Formula; Symmetry; Method; Perceptual lightness L*; a* coordinate in CIELAB color space; CIELAB b* (+ yellow, − blue); C*
AuIn2S; R-3m; r2SCAN meta-GGA; 82; 0.00; 4; 4
Ca5Pd6Si6; Im-3m; r2SCAN meta-GGA; 71; -9; -5; 10
LaRhTe; P63/mmc; r2SCAN meta-GGA; 75; -5; 3; 6
Mg2TaAl5; I4/mmm; r2SCAN meta-GGA; 83; 1; 0.00; 1
CTeZr3; Cmcm; r2SCAN meta-GGA; 75; 3; 8; 8
PtSb; P21/m; r2SCAN meta-GGA; 82; -1; 2; 2
Hf5ScZr2; Fmm2; r2SCAN meta-GGA; 81; -4; 1; 4
Pd2PtAu; R-3m; r2SCAN meta-GGA; 86; 0.00; 2; 2